harmonic transition-state theory on RPBE//rev-vdW-DF2 run on dissociation of adsorbed HCOOH into adsorbed COOH and H on I-precovered Mo(321) (5.4 I atoms per nm²), surface cell area 1.11 nm² (remark: the layer rearranges into a higher form than its reference, and a lower one may exist; no saddle, as the path falls straight to the products) finished: common logarithm of the rate constant of the back reaction in s⁻¹ per site, at 300 °C and unit coverages = 6.5
harmonic transition-state theory on optB88-vdW//rev-vdW-DF2 run on the reaction Ir(C2H4)2(Cp)* → Ir(C2H4)(Cp)* + C2H4* on Ir(111) (remark: the same calculation in rev-vdW-DF2 missed its lab check on barriers; an adsorbate's ring lies on the surface, and has nearly left its metal; only an estimate, as no saddle converged) finished: common logarithm of the rate constant of the back reaction in s⁻¹ per site, at 300 °C and unit coverages = -15.7
harmonic transition-state theory on rev-vdW-DF2 run on reaction Ru(cymene)(tmm)* + O* → Ru(cyclo[C(C(CH3)2)CHCHC(CH3)CHCH])(tmm)* + OH* on Ru(0001), cymene: p-cymene, tmm: trimethylenemethane (remark: this method missed its lab check on barriers; an adsorbate's ring lies on the surface, and has nearly left its metal; only an estimate, as no saddle converged) finished: common logarithm of the rate constant of the back reaction in s⁻¹ per site, at 300 °C and unit coverages = -19.5
harmonic transition-state theory on r2SCAN+rVV10//rev-vdW-DF2 run on the reaction SiH4* → SiH3* + H* on Si-terminated tetragonal MoSi2(112) precovered with 3.6 (Cp) per nm², 1.65 nm² cell (remark: the same calculation in rev-vdW-DF2 missed its lab check on clean surfaces' barriers; the layer rearranges into a higher form than its reference, and a lower one may exist; the barrier may be too high, as the path starts above the reactants' lowest state; the search may have missed a lower arrangement of the layer) finished: common logarithm of the rate constant of the back reaction in s⁻¹ per site, at 300 °C and unit coverages = 0.0